Simulation summary

compound & symmetry & system & theory & electron affinity χ [eV] \\
\hline
(100)-oriented AgIBr$_2$ surface & #12 & film 14.7 angstroms in thickness & DFT-LDA & 5.52 \\
(010)-oriented Ga$_2$PSb surface & #8 & film 4.1 angstroms in thickness & PBEsol+D3(BJ) & 3.58 \\